DFT results

| formula | symmetry | functional | result |
|---|---|---|---|
| BiMgMnO6 | P-1, #2 | r2SCAN shifted to the HSE06 gap | computed absorption onset energy minus bandgap 0.06 eV; lowest photon energy with direct absorption coefficient α_dir ≥ 10 μm⁻¹ 1.47 eV; absorption coefficient at 589 nm from direct transitions 28 per μm; photovoltaic efficiency limit of a 0.5 μm film from direct optical transitions 31.6 % |
| CoAuSe2 | R-3m | r²SCAN | ε2^inter(0.5 eV) 0.00; ε2^inter(0.75 eV) 0.00; ε2^inter(1 eV) 0.08; ε2^inter(1.25 eV) 5.8; ε2^inter(1.5 eV) 12; ε2^inter(2 eV) 17 |
| Y5NiZn4 | P4/mmm, #123 | r²SCAN | ρλ along the worst axis 19.6 ×10⁻¹⁶ Ω m² |
| Pd4Zn3 | R-3, #148 | r²SCAN | Pd-4d N(EF) per eV per Pd atom 0.28; Zn-3d N(EF) per eV per Zn atom 0.006 |
| Mg2CdCl6 | C2/m, #12 | r2SCAN+rVV10 | valence-band density-of-states effective mass 4.5 m_e; valence band effective density of states Nv at room temperature 2.4e+20 cm^-3; energy separation ΔE to the next valence band 0.03 eV |
| La3RhPt8 | R-3m, #166 | r²SCAN | N(EF) with SOC 0.76 per eV per atom; spin-orbit-corrected cohesive energy E_coh 5.78 eV per atom |
| Cs2Li2TiO4 | P-1, #2 | r²SCAN | average electron effective mass 0.71 m_e |
| Ba3ScMo2O9 | Cm, #8 | HSE06 | size of the largest magnetic moment inside any molybdenum atomic sphere 0.96 Bohr magnetons |
| Ca4MgN | Cmcm, #63 | r2SCAN+rVV10 | intraband plasma frequency 2.39 eV; vF,rms 3.90 ×10⁵ m/s; figure of merit ρ0λ 36.6 ×10⁻¹⁶ Ω m²; ħω_p,min 1.92 eV; largest principal value of ωp 3.12 eV; best-axis ρλ 22.7 ×10⁻¹⁶ Ω m² |
| ZrRu2Zn | P4/mmm, #123 | r²SCAN | mean Bader effective charge QB of Zr 1.57 e; mean Bader effective charge QB of Ru -0.85 e; mean Bader effective charge QB of Zn 0.13 e |
| Na2LiPuBr6 | R3 | r2SCAN+rVV10 | shortest Li–Br bond length 2.70 Å; shortest Pu–Br bond length 2.86 Å; shortest Na–Br bond length 2.87 Å |
| La5Te6 | C2/m | r2SCAN+rVV10 | G 24.2 GPa; E 61.6 GPa; Poisson ratio 0.27; ρ_calc 6.09 g/cm³; bulk modulus under hydrostatic loading 45.0 GPa; universal elastic anisotropy index 2.6 |